{"formula": "ordered Cd0.2Zn0.8Se", "sg": "R3m, No. 160", "xc": "DFT-r2SCAN", "electron density of states mass [m_e]": 0.12, "effective density of conduction states at 300 K [per cm³]": 1.1e+18, "distance to the next conduction band [eV]": 1.07, "hole mass [m_e]": 1.1, "hole density of states mass [m_e]": 2.1, "effective density of valence states at 300 K [per cm³]": 7.7e+19}
{"formula": "CaSmCuO3Cl", "sg": "P4/nmm, No. 129", "xc": "DFT-r2SCAN", "Neel temperature without 4f moments [K]": 215, "mean field temperature without 4f moments [K]": 420, "Curie Weiss temperature without 4f moments [K]": -284, "magnon bandwidth [meV]": 511, "fastest magnon speed [km/s]": 160}
{"formula": "Na2AgSbCl8", "sg": "P2/m", "xc": "r2SCAN+rVV10", "calculated least direct gap [eV]": 0.43, "calculated band gap with spin-orbit coupling [eV]": 0.09}
{"formula": "Hf2TiPd4Sb4", "sg": "I-42m, No. 121", "xc": "DFT-r2SCAN", "hole mass (in the ab plane) [m_e]": 0.38, "hole mass (along c) [m_e]": 24}